Q: What does r²SCAN+rVV10//rev-vdW-DF2 give for the surface reaction TiBr₃* → TiBr₂* + Br* on the Al-terminated γ-TiAl(110) surface (remark: this method puts whole depositions too far uphill; the energy of spin polarization is rev-vdW-DF2's; the slab's lower magnetic state isn't used)?
A: The energy change of the surface reaction, each species adsorbed on its own is 0.30 eV.

Q: What does r²SCAN+rVV10 give for the etch step *Cu + *Cl → CuCl(g) (the Cu is an adatom, and takes Cl from the terrace) on Cu(111) with a terrace Cl density of 1.1 per nm² (0.88 nm² slab cell) (remark: not checked against measurements)?
A: The net reaction energy after product desorption is 2.85 eV, the reaction energy excluding product desorption is -0.06 eV and the ΔE_des of the gaseous product is 2.91 eV.

Task: estimate the r²SCAN+rVV10//rev-vdW-DF2 result for *SiFN(CH₃)₂ → *SiN(CH₃)₂ + *F on TaSi₂(101̄2) (Si-terminated) (remark: not checked against measurements).
Answer: energy change of the surface reaction, each species adsorbed on its own 0.30 eV

Q: What does optB88-vdW//rev-vdW-DF2 give for the reaction IrO(cod)* → IrO* + cod* on Ir(211) (cod: 1,5-cyclooctadiene) (remark: this method puts whole depositions too far uphill)?
A: The energy change of the surface reaction, each species adsorbed on its own is -0.68 eV.